First-principles data

zinc–cesium neutral-atom pair in isolation, lowest electronic state found, classical scattering by the repulsive part of the potential, by centre-of-mass energy by scalar-relativistic r²SCAN (remark: not checked against measurements) -> transport cross-section σtr at E = 100 eV 4.68 Å², transport cross-section σtr at E = 300 eV 2.91 Å², transport cross-section σtr at E = 1000 eV 1.63 Å², transport cross-section σtr at E = 3000 eV 0.860 Å²
amorphous SiO2 with 4.1 OH per nm², etch step (*O)2SiF2 + FNO(g) → (*O)SiF3 + *ONO (FNO breaking the Si-O back bond; once the site has reacted with 1 HF), at the Si that starts bonded to F at 1.57, F at 1.58, O at 1.60 and O at 1.61 Å, whose 1.61 Å bond breaks, 1.45 nm² cell by RPBE//r²SCAN+rVV10 (remark: not checked against measurements; one patch of a glass that a learned potential made; one site of one small amorphous model; the surface is metastable, as it has a lower form) -> reactant adsorption energy (negative if bound) -0.14 eV, reaction energy from separated reactants to product -0.12 eV, reaction energy from separated reactants to product at the most favorable site found -0.08 eV
ceria (CeO2) (space group Fm-3m), interstitial chlorine (Cl_i) by G0W0@r²SCAN + r²SCAN relaxation energies (remark: a lower state may be missing; r2SCAN misplaces the host's 4f levels; the host's gap may be too narrow; a doubtful quasiparticle; not converged with the cell's size; not checked against measurements) -> (+1/+3) thermodynamic transition level above the valence band edge 0.93 eV
reaction Al(C2H5)2(EtCp)* → Al(C2H5)2* + (EtCp)* on Al/Ni-terminated NiAl(110) by harmonic transition-state theory on rev-vdW-DF2 (remark: this method missed its lab check on barriers; only an estimate, as no saddle converged) -> 300 °C reverse rate constant per site at unit coverages, log10(k/s⁻¹) 6.5, base-10 logarithm of the reactive sticking coefficient at 300 °C 0.0
tetragonal MgPd5P (space group P4/mmm), (101) top surface, current along [010], single crystal with fully diffuse surfaces by r²SCAN + a Boltzmann size-effect model (remark: not checked against measurements; its bulk resistivity comes from a calculation that missed its lab check) -> 295 K resistivity of a square nanowire, 5 nm × 5 nm cross-section 44.8 μΩ cm, 295 K resistivity of a square nanowire, 10 nm × 10 nm cross-section 29.0 μΩ cm, 295 K resistivity of a square nanowire, 20 nm × 20 nm cross-section 20.7 μΩ cm
free-standing ZrO2 slab (parent phase: non-polar orthorhombic Pbcn, orientation: (100), cation layers: 6), indexed on a 5.0 × 5.6 × 5.2 Å cell, at +3% biaxial strain, bare by r²SCAN+rVV10 (remark: not checked against measurements) -> in-plane normal stress of the equally strained bulk along the 5.34 Å lattice vector (positive in tension) 4.26 GPa, σ22 for bulk material strained to match the film (axis 2 in-plane and perpendicular to the 5.34 Å cell edge, tension positive) 1.57 GPa, magnitude of the in-plane shear stress along the 5.34 Å cell edge in the bulk crystal at the same strain 0.00 GPa
MgO (space group Fm-3m), vacancy of O next to a vacancy of O, in its lowest form at each charge by DD-r²SCAN (remark: not checked against measurements) -> Ω_rel for q = +1 with EF at the valence-band maximum 4.4 Å3, ΔV_rel (q = +1, EF = EC) 14.8 Å3
hydroxylated α-Al2O3(0001) (15.3 bridging OH per nm²) with adsorbed CH4, coverage 0.73 per nm², intact by ωB97M-V//r²SCAN+rVV10 (remark: not checked against measurements) -> adsorption energy E_ads (negative = exothermic) -0.18 eV
1,3-cyclohexadiene adsorbed on Ru(10-15), chd: 1,3-cyclohexadiene by rev-vdW-DF2 (remark: this method missed its lab check) -> E_ads (negative if bound) -3.05 eV, formation energy relative to CH4(g) and H2(g) 3.50 eV
gaseous MoBr(CO), name: bromo(carbonyl)molybdenum by ωB97M-V//ωB97X-D3(BJ) -> ΔE_relax (cation, neutral geometry → cation geometry) -0.47 eV, negative-ion energy change on relaxing from the neutral's geometry -0.27 eV
amorphous HfO2 with 6.7 OH/nm², reaction O-H* + Hf(MeCp)2Me(OMe) → O-Hf(MeCp)2(OMe)* + CH4 (Hf(MeCp)2Me(OMe) = methoxo(methyl)bis(methylcyclopentadienyl)hafnium) at a full inhibitor layer of (dimethylamino)trimethylsilane (bound by SiMe3(NMe2) + H* → SiC3H9* + C2H7N; 2.5 per nm²), less one molecule per cell,, 1.19 nm² cell by ωB97M-V//r²SCAN+rVV10 (remark: not checked against measurements; a spectator ligand has slipped on or left its metal; one patch of a glass that a learned potential made) -> ΔEr for forming the adsorbed products from the non-interacting reactants -1.43 eV
wurtzite AlN co-doped with Be (12.5% of cation sites) and Ge (12.5% of cation sites), stress-free, one quasi-random Al36Be6Ge6N48 cell by LDA -> stiffened longitudinal acoustic velocity along c 10.29 km s⁻¹